Computed values

monoclinic ZrO2, space group P21/c, doped with scandium (12.5% of cation sites) and containing 3.12% compensating oxygen vacancies (clamped to the polar phase's (001) plane at -2% biaxial strain, in its own lowest orientation, one quasi-random Zr28Sc4O62 cell) was studied in r2SCAN+rVV10, where its CN_eff(Sc) equals 6.1, its average bond length of Sc equals 2.101 angstrom, its CN_eff(Zr) equals 6.5, its average bond length of Zr equals 2.114 angstrom, its CN_eff(O) equals 3.4 and its average bond length of O equals 2.113 angstrom.